We ran B3LYP-D4/C-PCM on TS2 for Hf–O bond cleavage in Hf(OH)F₂-OHf(OH)₃ (HfO₂ cluster model) by aqueous HF₂⁻ (3 further explicit waters, etchant at 1 mol/L, a path on which the metal first binds the new group; at this point: Hf-F forms and H transfer) and found that its r(Hf–O_leaving) is 2.145 Å, its imaginary frequency magnitude is 135 cm-1, its forming Hf–F bond distance is 2.911 Å and its forming bond–leaving group bond angle is 65 °.
When the first transition state in the aqueous cleavage of the Hf-O bond of Hf(OH)3-OY(OH)2(H2O) (a cluster model of doped or mixed HfO2) by H3PO4 (3 further explicit waters, etchant at 1 mol/L, a path on which the metal first binds the new group; at this point: Hf-O forms) is calculated with B3LYP-D4/C-PCM, the r(Hf–O_leaving) is 2.107 Å, the imaginary frequency magnitude is 78 cm-1, the forming Hf–O bond distance is 3.166 Å and the forming bond–leaving group bond angle is 75 °.
We ran B3LYP-D4/C-PCM on the reaction intermediate for aqueous-phase cleavage of Hf-O in HfF₃-OHf(OH)₃ by HF together with H₃O⁺, as a cluster model of HfO₂ (3 further explicit waters, etchant at 1 mol/L, its parts already together, a path on which the metal first binds the new group; at this point: with the bond whole and a new group other than water on the metal) and found that its r(Hf–O_leaving) is 2.177 Å.